{"compound": "5-layer MoS2 with AbA CaC AcA CaC AbA stacking", "system": "sites lettered from the bottom, anions in capitals", "method": "rev-vdW-DF2", "remark": "not checked against measurements", "spacing between the facing atomic planes of layers 1 and 2 (from the bottom) [Å]": 3.019, "spacing between the facing atomic planes of layers 2 and 3 (from the bottom) [Å]": 3.041, "spacing between the facing atomic planes of layers 3 and 4 (from the bottom) [Å]": 3.041, "spacing between the facing atomic planes of layers 4 and 5 (from the bottom) [Å]": 3.019}
{"compound": "ligand-dissociation step Ru(cyclo[CCH2CH2CHCHCH2CH2CH])(CO)3* ⟶ Ru(CO)3* + cyclo[CCH2CH2CHCHCH2CH2CH]* at the Ru(0001) surface", "method": "harmonic transition-state theory on rev-vdW-DF2", "remark": "this method missed its lab check on barriers; the saddle is mainly another motion than the bond's breaking", "log10 of the backward rate constant in s⁻¹ (300 °C, per site at unit coverages)": 8.8}
{"compound": "gas-phase dissociative electron attachment e⁻ + InCl(OMe) → In(OMe)⁻ + Cl", "method": "ωB97M-V//ωB97X-D3(BJ)", "remark": "not checked against measurements", "thermochemical threshold energy at 0 K [eV]": 1.90}
{"compound": "bare (111) face of copper", "system": "MoO2Cl2 adsorbed on a full inhibitor layer of pyridine (bound by pyridine → C5H4N* + ½ H2; 4.7 per nm²), less one molecule per cell,, 1.48 nm² cell", "method": "optB88-vdW//r²SCAN+rVV10", "remark": "not checked against measurements; the inhibitors move aside, over an unknown barrier", "molecular adsorption energy (negative if bound) [eV]": -1.28}